First-principles data

formula & system & functional & remark & E_onset (O K-edge, σ = 0.25 Mb) [eV] & centroid energy of the O K-edge absorption spectrum between 528 and 548 eV [eV] & energy position of peak 1 of 2 in the O K-edge X-ray absorption near-edge structure [eV] & energy of the 2nd of 2 peaks in the O K-edge XANES [eV] \\
\hline
low-density a-InGaZnO4 (ρ = 5.24 g/cm³) & O atom (neighbours Zn at 1.90 Å (which has 4 O), Zn at 2.02 Å (4 O), In at 2.21 Å (5 O), In at 2.56 Å (6 O)), no defects, quench no. 7, restructured to lower energy, spectral broadening 1 eV, energy calibration based on the experimental peak position of ZnO & r²SCAN with a full core hole & such values missed their lab check; a learned potential made the glass & 531.45 & 538.17 & 533.4 & 537.0 \\